Computed values

clean, OH-free siloxane surface of α-quartz SiO2(0001), reaction WF6 → WF5* + F* (dissociative adsorption), lateral cell size 1.44 nm² | HSE06-D3(BJ)//r2SCAN+rVV10 with a ωB97M-V cluster correction (remark: not checked against measurements) | binding energy of the reactant to the surface (negative if bound) -0.33 eV
NH2/NH-terminated β-Si3N4(0001) (6.0 NH2/nm², 6.0 NH/nm²), etch step (*N)2TiF2 + HF(g) → (*N)TiF3 + *NH (HF breaking the Ti-N back bond; once the site has reacted with 1 HF; Ti in place of the reacting Si atom; the site also has a dative bond to *NH2), 1.50 nm² slab model | RPBE//r2SCAN+rVV10 (remark: not checked against measurements) | adsorption energy ΔE_ads of the unreacted species (more negative = more strongly bound) -0.56 eV
H-covered Si(110) with one adatom bound to each topmost Si, etch step (*Si)(*SiH)2Si• + CH3F(g) → (*Si)(*SiH)2SiF + CH3(g) (the dangling bond taking F from CH3F), 1.25 nm² slab model | HSE06-D3(BJ)//r2SCAN+rVV10 with a ωB97M-V cluster correction (remark: not checked against measurements) | adsorption energy ΔE_ads of the unreacted species (more negative = more strongly bound) -0.14 eV | ΣE(isolated products) − ΣE(isolated reactants) -0.93 eV | reaction energy from separated reactants to adsorbed products -1.06 eV | desorption energy of the gas-phase product 0.13 eV
Ge(100)-(2×1), with one Br on each dimer atom, etch step (*Ge)GeBr3 + HBr(g) → *GeH + GeBr4(g) (HBr breaking the last Ge-Ge back bond; once the site has reacted with 2 HBr), 1.28 nm² cell | RPBE//r2SCAN+rVV10 (remark: not checked against measurements; includes the strain of a crowded layer) | adsorption energy ΔE_ads of the unreacted species (more negative = more strongly bound) 0.07 eV
F-covered amorphous Al2O3 (7.2 F atoms/nm²), ligand transfer F* + CCl4 → Cl* + CFCl3, which hands Cl to a top Al atom (originally bonded to 2 O and 2 F), A = 1.11 nm² per surface cell | HSE06-D3(BJ)//r2SCAN+rVV10 (remark: not checked against measurements; one patch of a glass that a learned potential made; the surface is metastable, as it has a lower form) | adsorption energy E_ads prior to reaction, with negative values for exothermic adsorption -0.66 eV | energy change of reaction, separated reactants to products after desorption -0.06 eV | reaction energy from the separated reactants to the adsorbed products, before desorption -0.53 eV | product desorption energy 0.47 eV